Within r2SCAN meta-GGA, TaFeNi<sub>2</sub> (P4/mmm) is found to have a tantalum 5d density of states at the Fermi energy per eV per tantalum atom of 0.23, an iron 3d density of states at the Fermi energy per eV per iron atom of 0.88 and a nickel 3d density of states at the Fermi energy per eV per nickel atom of 0.28.

Y2CuSi3 (P6/mmm) was studied in r2SCAN meta-GGA, where its volume-normalized absorption cross section of a small nanosphere in water (400–700 nm) equals 16 μm²/μm³ and its volume-normalized absorption cross section of a small nanosphere in water (700–1350 nm) equals 4.3 μm²/μm³.

Li<sub>3</sub>IrF<sub>7</sub> (Cm) was studied in r2SCAN meta-GGA, where its electron effective mass along b equals 27 m₀ and its effective mass of electrons along the crystallographic a axis equals 33 m₀.

Within r2SCAN meta-GGA, Mg<sub>3</sub>AgIn<sub>4</sub> (C2/m) is found to have a spectral extent of optical hyperbolicity of 0.00 eV and a mean imaginary dielectric constant ε₂ due to interband transitions at wavelengths of 800 to 2500 nm of 65.